Simulation summary

Compound & Symmetry & System & Functional & Remark & Result \\
\hline
tetragonal perovskite BaTiO$_{3}$ & - & As$_{Ti}$ defect, at the chemical-potential limit giving the lowest formation energy, Δμ(As) = 0 eV, Δμ(Ti) = -5.33 eV (elemental references) & r²SCAN with HSE06 band edges & the perfect host is probably unstable at 0 K; not checked against measurements & formation energy with Fermi level at valence band top (charge +1) -0.88 eV; formation energy with Fermi level at valence band top (charge 0) 2.08 eV; formation energy with Fermi level at valence band top (charge -1) 4.18 eV; formation energy with Fermi level in mid gap 0.78 eV \\
cubic La$_{2}$O$_{3}$ & - & Bi$_{La}$ defect, substitutional 8a site bonded to 6 O, mean bond length at the site 2.45 Å, chemical-potential limit that minimises the formation energy, μ_Bi − μ_Bi(elemental) = -1.83 eV, μ_La − μ_La(elemental) = -7.53 eV & r²SCAN with HSE06 band edges & not checked against measurements & formation energy with Fermi level at valence band top (charge +2) -2.65 eV; formation energy with Fermi level at valence band top (charge +1) -0.94 eV; formation energy with Fermi level at valence band top (charge 0) 0.50 eV; formation energy with Fermi level at valence band top (charge -1) 4.57 eV; formation energy with Fermi level at valence band top (charge -2) 8.30 eV; formation energy with Fermi level in mid gap 0.50 eV \\
ZnInGaO$_{4}$ & No. 160 & B$_{Ga}$ defect, at the chemical-potential limit giving the lowest formation energy, Δμ(B) = -2.19 eV, Δμ(Ga) = -0.8 eV (elemental references) & r²SCAN with HSE06 band edges + a polaron self-interaction correction & not checked against measurements & formation energy with Fermi level at valence band top (charge +1) 0.94 eV \\
2H-MoSe2 & P63/mmc & P on Mo's site, in the growth that favours it most, with chemical potentials relative to the elements of -0.17 eV for P and -2.26 eV for Mo & r²SCAN+rVV10 with HSE06 band edges & the defect may not keep this charge in a larger cell; not checked against measurements & formation energy with Fermi level at valence band top (charge +1) 2.65 eV \\